DFT results

KTa2Te4 (potassium tantalum telluride) [C2/m] by r²SCAN+rVV10 → permittivity at 633 nm (ε1) 8.4, permittivity at 633 nm (ε2) 6.5